{"formula": "PtTiO4", "sg": "I41md", "xc": "r2SCAN", "electron Frohlich coupling": 1.46, "electron polaron binding [meV]": 86, "electron polaron mass [m_e]": 1.3, "hole Frohlich coupling": 1.77, "hole polaron binding [meV]": 105, "hole polaron mass [m_e]": 2.1}
{"formula": "Zn2VO3(PO4)", "sg": "Cm", "xc": "r2SCAN", "electron Frohlich coupling": 7.46, "hole Frohlich coupling": 4.12, "hole polaron binding [meV]": 257, "mean longitudinal polar phonon [meV]": 58}